a (110)-oriented HfTaSi surface (space group Fmmm, No. 69) (6.7 Å film) was studied in DFT-PBE, where its surface energy equals 2.44 J/m2.
A neutral S vacancy (site 4 of 4) in Zn3S2Se (space group Cm) (36-atom cell) was studied in DFT-PBEsol, where its mean outward shift of the defect site's first shell of neighbours equals -0.234 Å and its largest shift of a host atom equals 0.562 Å.
Zr3Si3N8 (space group R3, No. 146) was studied in PET-OMAD-S (machine-learned potential), where its shear modulus (Hill average) equals 76.50 GPa, its Young's modulus (Hill average) equals 197.9 GPa, its elastic constant C11 equals 259.2 GPa, its elastic constant C12 equals 112.8 GPa, its elastic constant C13 equals 91.54 GPa and its elastic constant C33 equals 333.8 GPa.
Within PET-MAD-S 1.6 (machine-learned potential), a (10-10)-oriented Mg5Pb surface (space group P-62m, No. 189) (9.6 Å film) is found to have a surface energy of 0.77 J/m2.
spinel CdRh2O4 was studied in DFT-r2SCAN (remark: doubtful: it includes the strain energy of another functional's geometry), where its formation energy equals -1.07 eV/atom.
Janus PtSSe (space group P3m1) was studied in PBE+D3(BJ), where its volume equals 18.4 Å³/atom.
Zr2CoNi3Si4 (space group C222, No. 21) was studied in DFT-r2SCAN, where its volume equals 13.6 Å³/atom.
Within DFT-PBEsol, a (110)-oriented surface of CaSO4 (calcium sulfate) (space group F-43m, No. 216) (9.0 Å film) is found to have an ionization energy of 6.65 eV.
ordered Hf0.5Zr0.5O2 (space group Pc, No. 7) was studied in MACE-MPA-0+D3(BJ) (machine-learned potential), where its volume equals 11.3 Å³/atom.
a (100)-oriented epsilon-Ag3Sn surface (7.2 Å film) was studied in DFT (LDA), where its work function equals 4.78 eV.
Within DFT-r2SCAN, a (100)-oriented SnSi2Ge3 surface (space group I-4m2, No. 119) (8.1 Å film, hydrogen-capped) is found to have an electron affinity of 3.40 eV.
A (001) thin film of Fe (iron) (about 8 Å thick, with Co for the outermost Fe) was studied in DFT-PBE (remark: doubtful: the cells may be in different spin or electronic states, so their differences needn't come from the stated change), where its net magnetic moment equals 2.24 μB/atom.
TiMoS2Te2 (space group P3m1, No. 156) was studied in rev-vdW-DF2, where its lattice constant a equals 3.430 Å and its lattice constant c equals 13.05 Å.
a (110)-oriented LiAgF2 surface (space group I-42d, No. 122) (9.2 Å film) was studied in HSE06@PBE, where its calculated smallest direct gap equals 3.596 eV.
Ir4ZnAlB4 (space group C2/m) was studied in DFT-PBEsol (remark: without LO-TO splitting), where its highest zone-center phonon frequency equals 689 cm-1.
A neutral missing As atom (VAs) (site 1 of 2) in Sn4As3 (space group R-3m, No. 166) (28-atom cell, Sn-rich) was studied in DFT-PBE, where its formation energy equals 0.94 eV.
A neutral Sn-on-C antisite (next to 3 Si and 1 Sn) in GeSi2C2Sn (space group P3m1) (24-atom cell, from the pure elements) was studied in PBE+D3(BJ) (remark: doubtful: it includes the strain energy of another functional's geometry), where its formation energy equals 0.65 eV.
a (11-20)-oriented Cs4CdAsP surface (space group R3m, No. 160) (12.4 Å film) was studied in HSE06@PBE, where its calculated smallest direct gap equals 1.030 eV.
Within rSCAN, InGaAlPAs2 (space group Pm, No. 6) (remark: doubtful: it includes the strain energy of another functional's geometry) is found to have an energy of mixing from Ga2AlPAs2 and In2AlPAs2 in the Pm structure of 3.839 meV/atom.
Within DFT-PBE, Nb substituting for W (NbW) in TaW2 (space group Fmmm, No. 69) (under -1.2% of biaxial strain in the (001) plane ({110} on the underlying cubic axes), 4.17% Nb) is found to have a density of states within about 0.4 eV of the Fermi level of 0.522 states/eV per atom.
Within PW91, the (10-10) surface of PdNi (space group R-3m) (6.1 Å film) is found to have a density of states within about 0.2 eV of the Fermi level of 1.626 states/eV per atom, a spin polarisation near the Fermi level of -71.64 % and a largest spin moment on one atom of 0.852 μB.
a (11-20)-oriented TaWC surface (space group P3m1, No. 156) (7.7 Å film) was studied in DFT-r2SCAN, where its density of states within about 0.2 eV of the Fermi level equals 0.664 states/eV per atom.
A neutral Al-on-B antisite in AlBSb2 (space group R3m) (28-atom cell, from the pure elements) was studied in DFT-r2SCAN, where its formation energy equals -1.84 eV.
a (100)-oriented GeSc2Se2Te2 surface (space group Imm2, No. 44) (11.2 Å film) was studied in DFT-PBEsol, where its calculated band gap equals 0.38 eV.
a (010)-oriented MnP-type palladium monosilicide surface (5.2 Å film) was studied in DFT-PBEsol, where its density of states within about 0.2 eV of the Fermi level equals 0.399 states/eV per atom.
NbRu2Al (space group P4/mmm, No. 123) was studied in DFT-PBE, where its lattice constant a equals 3.112 Å, its lattice constant c equals 6.105 Å, its density equals 9.043 g/cm³, its mean distance to the nearest neighbour equals 2.668 Å and its shortest distance between two atoms equals 2.658 Å.
Within vdW-DF, a (001)-oriented PdNi2 surface (space group C2/c, No. 15) (4.2 Å film) is found to have a work function of 5.02 eV.
Al3InPAs2Sb (space group Pmm2) was studied in MACE-MPA-0 (machine-learned potential), where its shear modulus (Hill average) equals 29.38 GPa, its Young's modulus (Hill average) equals 76.92 GPa, its highest zone-centre vibration of the computed cell equals 403.2 cm⁻¹, its energy of mixing from In4PAs2Sb and Al4PAs2Sb in the Pmm2 structure equals 11.13 meV/atom, its Poisson's ratio (Hill average) equals 0.309 and its Vickers hardness (empirical estimate) equals 4.436 GPa.
Within DFT-PBE, a 2D sheet of ordered Sb2Se0.5S2.5 is found to have an ionization energy of 5.84 eV.
a (100)-oriented Mg2SnSiN4 surface (space group I-4, No. 82) (9.4 Å film) was studied in DFT-PBEsol, where its ionization energy equals 5.21 eV.
Within DFT-PBE, a neutral missing N atom (VN) in sinoite (disilicon dinitride oxide) (40-atom cell) is found to have a calculated widest gap near the Fermi level of 1.758 eV and a calculated gap between filled and empty levels of 0.741 eV.
In3AlGa2N6 (space group Cm, No. 8) was studied in DFT-PBEsol, where its bulk modulus equals 157 GPa.